DFT results

| formula | symmetry | case | method | remark | result | experiment |
|---|---|---|---|---|---|---|
| Ba<sub>2</sub>O<sub>16</sub>Zr<sub>7</sub> | R-3 | zirconium monovacancy (V<sub>Zr</sub>), 18f (0.0, 0.37, 0.88) | r2SCAN with HSE06 band edges | - | (0/-) CTL above the VBM 1.89 eV; (0/-) CTL below the CBM 3.53 eV | - |
| ordered Cd<sub>0.5</sub>Zn<sub>0.5</sub>Se | Cm | zinc monovacancy (V<sub>Zn</sub>), 2a site at x = 0.49, y = 0, z = 0.48, growth conditions giving the lowest defect formation energy | r2SCAN+rVV10 with HSE06 band edges | further charges may be stable | defect formation energy ΔH<sub>D</sub>,q (q = +2, E<sub>F</sub> = E<sub>V</sub>) 1.91 eV; defect formation energy ΔH<sub>D</sub>,q (q = 0, E<sub>F</sub> = E<sub>V</sub>) 2.15 eV; defect formation energy ΔH<sub>D</sub>,q (q = -1, E<sub>F</sub> = E<sub>V</sub>) 2.40 eV; defect formation energy ΔH<sub>D</sub>,q (q = -2, E<sub>F</sub> = E<sub>V</sub>) 3.25 eV | - |
| SV<sub>3</sub> | P4<sub>2</sub>/nbc | neutral vanadium monovacancy (v<sub>V</sub>), V-rich environment, lattice site 8h, frac. coords 0.6 0.25 0 | r²SCAN | - | E<sub>f</sub> 1.0 eV | - |
| YPd2Al | P63/mmc | (10-10) surface, ending in 2 Al over YPd2 | r²SCAN | - | work function Φ 4.0 eV | - |
| Ag2SiO3 | P212121 | B on Si's site, in equilibrium with the phases into which the crystal would decompose | r2SCAN with HSE06 band edges | - | defect formation energy with E<sub>F</sub> halfway between the VBM and CBM 0.63 eV | - |
| Bi<sub>2</sub>CaO<sub>6</sub> (10-11) | P-31m | O-terminated, with O and Bi beneath, from the bulk band edges | HSE06 | - | conduction band minimum below the vacuum level 6.0 eV | - |
| Cu<sub>2</sub>GaInS<sub>4</sub> | I-4 | gallium monovacancy (V<sub>Ga</sub>) | r2SCAN with HSE06 band edges | further charges may be stable | (2-/3-) CTL above the VBM 1.63 eV; (2-/3-) CTL below the CBM 0.04 eV | - |
| hcp thallium (10-10) | - | Tl-terminated, with Tl beneath | r²SCAN | - | surface energy 0.3 J m-2 | Tl (phase not stated): mean surface energy = 0.562 J/m² (545 K, in vacuum or argon) |
| MgCdZn2Te4 | I-42m | (110) surface, ending in Zn2Te2 over MgCdTe2 and, on the other side, ending in MgCdTe2 over Zn2Te2 | r2SCAN+rVV10 | - | average surface energy 0.42 J m-2; mean tensile surface stress τ (in-plane average) 0.3 N/m | - |
| COZr<sub>6</sub> (10-11) | P-31c | O-terminated, with Zr beneath | r²SCAN | - | work function Φ 3.3 eV | - |
| zinc blende gallium arsenide | - | oxygen-nitrogen pair (O<sub>As</sub>–N<sub>As</sub>) | r²SCAN | the host may rearrange around N_As–O_As(-1) | (+/-) CTL above the VBM 0.64 eV | - |
| Ca<sub>2</sub>HfN<sub>4</sub>Sn (31-1) | P2/m | terminated by N (out of Ca2HfN4Sn), with Ca2HfSnN3 (out of Ca2HfN4Sn) and Ca2HfN4Sn beneath | r²SCAN | - | outward displacement of the outermost N atoms relative to the slab centre -0.95 angstrom | - |